Simulation summary

When gaseous Sb(CF3)Cl2 (name: dichloro(trifluoromethyl)antimony) is calculated with binary-encounter-Bethe (BEB) theory on G0W0 levels//ωB97X-D3(BJ) (remark: not checked against measurements), the total electron-impact ionization cross section at 12 eV is 0.161 Å², the total electron-impact ionization cross section at 15 eV is 1.61 Å², the total electron-impact ionization cross section at 20 eV is 4.70 Å², the total electron-impact ionization cross section at 30 eV is 9.62 Å², the total electron-impact ionization cross section at 50 eV is 14.0 Å² and the total electron-impact ionization cross section at 70 eV is 15.2 Å².
When gaseous GeH3(OSiMe3) (name: (trimethylsiloxy)germane) is calculated with binary-encounter-Bethe (BEB) theory on G0W0 levels//ωB97X-D3(BJ) (remark: not checked against measurements), the total electron-impact ionization cross section at 12 eV is 0.367 Å², the total electron-impact ionization cross section at 15 eV is 2.25 Å², the total electron-impact ionization cross section at 20 eV is 6.84 Å², the total electron-impact ionization cross section at 30 eV is 13.2 Å², the total electron-impact ionization cross section at 50 eV is 18.1 Å² and the total electron-impact ionization cross section at 70 eV is 19.0 Å².
When gaseous SiMe(OH)3 (name: trihydroxy(methyl)silane) is calculated with binary-encounter-Bethe (BEB) theory on G0W0 levels//ωB97X-D3(BJ) (remark: not checked against measurements), the total electron-impact ionization cross section at 12 eV is 0.0313 Å², the total electron-impact ionization cross section at 15 eV is 0.834 Å², the total electron-impact ionization cross section at 20 eV is 3.20 Å², the total electron-impact ionization cross section at 30 eV is 6.97 Å², the total electron-impact ionization cross section at 50 eV is 10.5 Å² and the total electron-impact ionization cross section at 70 eV is 11.5 Å².
We ran binary-encounter-Bethe (BEB) theory on G0W0 levels//ωB97X-D3(BJ) on gaseous SiHBr3 (name: tribromosilane) (remark: not checked against measurements) and found that its total electron-impact ionization cross section at 12 eV is 0.473 Å², its total electron-impact ionization cross section at 15 eV is 3.02 Å², its total electron-impact ionization cross section at 20 eV is 7.20 Å², its total electron-impact ionization cross section at 30 eV is 12.3 Å², its total electron-impact ionization cross section at 50 eV is 15.6 Å² and its total electron-impact ionization cross section at 70 eV is 15.7 Å².
When gaseous NHEt (name: ethylaminyl radical) is calculated with binary-encounter-Bethe (BEB) theory on Hartree-Fock orbitals with an ωB97M-V threshold (remark: not checked against measurements; its ionization threshold is unsure), the total electron-impact ionization cross section at 12 eV is 0.130 Å².
When gaseous SnMe2(OH)2 (name: dihydroxodimethyltin) is calculated with binary-encounter-Bethe (BEB) theory on G0W0 levels//ωB97X-D3(BJ) (remark: not checked against measurements), the total electron-impact ionization cross section at 12 eV is 0.276 Å², the total electron-impact ionization cross section at 15 eV is 1.56 Å², the total electron-impact ionization cross section at 20 eV is 4.77 Å², the total electron-impact ionization cross section at 30 eV is 9.35 Å², the total electron-impact ionization cross section at 50 eV is 13.2 Å² and the total electron-impact ionization cross section at 70 eV is 14.1 Å².
We ran binary-encounter-Bethe (BEB) theory on G0W0 levels//ωB97X-D3(BJ) on gaseous BH3(OMe2) (name: (dimethyl ether)trihydridoboron) (remark: not checked against measurements) and found that its total electron-impact ionization cross section at 12 eV is 0.267 Å², its total electron-impact ionization cross section at 15 eV is 1.25 Å², its total electron-impact ionization cross section at 20 eV is 3.60 Å², its total electron-impact ionization cross section at 30 eV is 7.28 Å², its total electron-impact ionization cross section at 50 eV is 10.3 Å² and its total electron-impact ionization cross section at 70 eV is 11.0 Å².
We ran binary-encounter-Bethe (BEB) theory on G0W0 levels//ωB97X-D3(BJ) on gaseous CoF2(NH2) (name: amidodifluorocobalt) (remark: not checked against measurements) and found that its total electron-impact ionization cross section at 12 eV is 0.0422 Å², its total electron-impact ionization cross section at 15 eV is 0.433 Å², its total electron-impact ionization cross section at 20 eV is 1.87 Å², its total electron-impact ionization cross section at 30 eV is 4.26 Å², its total electron-impact ionization cross section at 50 eV is 6.80 Å² and its total electron-impact ionization cross section at 70 eV is 7.83 Å².
When gaseous MgClBr (name: bromochloromagnesium) is calculated with binary-encounter-Bethe (BEB) theory on G0W0 levels//ωB97X-D3(BJ) (remark: not checked against measurements), the total electron-impact ionization cross section at 12 eV is 0.306 Å², the total electron-impact ionization cross section at 15 eV is 2.29 Å², the total electron-impact ionization cross section at 20 eV is 5.10 Å², the total electron-impact ionization cross section at 30 eV is 8.31 Å², the total electron-impact ionization cross section at 50 eV is 10.3 Å² and the total electron-impact ionization cross section at 70 eV is 10.3 Å².
We ran binary-encounter-Bethe (BEB) theory on G0W0 levels//ωB97X-D3(BJ) on gaseous CrBr3 (name: chromium tribromide) (remark: not checked against measurements) and found that its total electron-impact ionization cross section at 12 eV is 0.577 Å², its total electron-impact ionization cross section at 15 eV is 3.28 Å², its total electron-impact ionization cross section at 20 eV is 7.18 Å², its total electron-impact ionization cross section at 30 eV is 11.9 Å², its total electron-impact ionization cross section at 50 eV is 15.2 Å² and its total electron-impact ionization cross section at 70 eV is 15.7 Å².